Calculated properties

HISS predicts that interstitial Pt in α-Al2O3 (R-3c) (net spin 0 μB at charge +4 and 1 μB at charge +3) (remark: the same atoms are lower as another defect; an unsure charge correction; such barriers missed their lab check, and real ones can be far lower) has a classical capture barrier from the configuration-coordinate curves (hole capture at charge +3) of 0.13 eV and a Marcus capture barrier (hole capture at charge +3) of 0.10 eV.
r²SCAN+rVV10 with HSE06 band edges gives Zr_Mg in ordered Mg₀.₅Zn₀.₅Se (P4̄m2) (ordered alloy) a zero phonon line (hole capture at charge +1) of 1.60 eV, a relaxation energy (hole capture at charge +1) of 0.36 eV, a mean phonon energy (hole capture at charge +1) of 26 meV, a lower bound on the Huang Rhys factor (hole capture at charge +1) of 14.0, a classical barrier to nonradiative capture (hole capture at charge +1) of 1.06 eV and an emission width at 300 K (hole capture at charge +1) of 0.33 eV.
HSE06 on r²SCAN geometries predicts that an O atom (bonded to 1 In and 3 Zn; 2.97 Å from the defect) at interstitial H (charge -1; as H on metal; nearest metals Zn at 1.6 Å, In at 1.9 Å, Zn at 2.4 Å, Zn at 3.1 Å and Zn at 3.4 Å) in amorphous In-Zn-O with In:Zn = 1:3 (remark: such values missed their lab check; a learned potential made the glass; usually not the lowest form at this charge) has a quadrupole coupling C_Q of ¹⁷O of -1.49 MHz.
harmonic transition-state theory on RPBE//rev-vdW-DF2 gives the reaction Si3H8* → SiH3SiH2* + SiH3* on Si-terminated TaSi2(10-12) precovered with 7.9 CH3 per nm² (1.53 nm² cell) (remark: the surface itself rearranges; the layer rearranges into a lower form than its reference; an adsorbed state may be short-lived; it may split as it lands; the layer has a lower arrangement that the search missed; counts from the reactant's rearranged layer; the top may be too high, as its layer is in a higher form than the reactant's; further bonds break past the saddle; the reactant is unbound in this method, so this means little) a log10 of the forward rate constant in s⁻¹ (200 °C) of -13.5, a log10 of the forward rate constant in s⁻¹ (300 °C) of -9.4 and a log10 of the forward rate constant in s⁻¹ (400 °C) of -6.6.
r2SCAN predicts that a Ga atom (with a share of the trapped electrons; neighbours O at 1.95, 2.01 and 2.14 Å; nearest metal Zn at 2.51 Å; 1.68 Å from the defect) at an O vacancy (charge 0; the missing O was bonded to 1 In, 1 Ga and 1 Zn; nearest metals Ga at 1.7 Å, Zn at 1.7 Å, In at 2.9 Å, Ga at 3.1 Å and Ga at 3.2 Å) in amorphous 1:2:1 indium-gallium-zinc oxide (remark: not checked against measurements; a learned potential made the glass; includes a lasting rearrangement of the glass; with the core hole its sign may differ) has an initial-state Ga 1s binding-energy shift (relative to its element's mean in the defect-free film) of 0.42 eV and an initial-state Ga 1s binding-energy shift (relative to the same atom without the defect) of 0.15 eV.
ωB97M-V/SMD//B3LYP-D4 gives aqueous-phase rupture of the Si–H bond of SiF₃-H by the HF₂⁻ anion, with the NH₄⁺ cation (extra explicit H2O: 3, etchant: 1 mol/L, preassociated, mechanism: associative) (remark: this method missed its lab check; the change with temperature is unreliable; rough, as its top isn't a saddle) a Gibbs energy barrier at 80 °C (largest rise from the reactants or any minimum reached first) of 40.5 kJ/mol and a log10 of the Eyring rate per bond in s⁻¹ (80 °C, 1 mol/L of preassociated etchant) of 6.9.
LAK on r²SCAN geometries gives a Zn atom (bonded to 4 O at 1.83 to 2.07 Å) in amorphous In-Zn-O with In:Zn = 1:2 (defect-free quenched configuration #6) (remark: such values missed their lab check; a learned potential made the glass) a quadrupole coupling C_Q of ⁶⁷Zn of -28.6 MHz.
RPBE//rev-vdW-DF2 predicts that the dissociation of adsorbed HCOOH to adsorbed HCO and OH on the Mo(110) surface with PF₃ preadsorbed at a coverage of 3.6 nm⁻² (lateral cell area: 1.12 nm²) (remark: not checked against measurements) has a reaction energy (each species adsorbed separately) of -1.70 eV.
B2GP-PLYP-D3(BJ)//ωB97X-D3(BJ) gives the gas-phase ion-pair formation e⁻ + BMe2(CH2Ph) → BMe2⁺ + CH2Ph⁻ + e⁻ (remark: not checked against measurements) a thermochemical threshold energy at 0 K of 8.99 eV.
r²SCAN+rVV10 gives P21/c monoclinic ZrO₂ in which Se occupies 3.12% of the anion sites (fully relaxed Zr₃₂O₆₂Se₂ supercell) a mean Bader charge of Zr of 2.66 e, a mean Bader charge of O of -1.34 e and a mean Bader charge of Se of -1.03 e.
PBEsol predicts that diffusion of interstitial Cl in GaSb-I (path: the lowest for long-range travel, charge -1) (remark: a rival form or path lies close; not checked against measurements) has a migration volume (positive if pressure raises the barrier) of -0.3 Å³, a slope of the migration barrier with tensile biaxial strain in the (001) plane of 1 meV/%, a slope of the migration barrier with tensile strain under uniaxial stress along [110] (minimum over orientations) of -47 meV/% and a slope of the migration barrier with tensile strain under uniaxial stress along [110] (maximum over orientations) of 48 meV/%.
r²SCAN+rVV10 with HSE06 band edges gives Alᵢ in ordered Mg₀.₇₅Cd₀.₂₅Te (P4̄3m) (ordered alloy) (remark: a lower state may be missing) a highest stable charge of 3 e and a lowest stable charge of -1 e.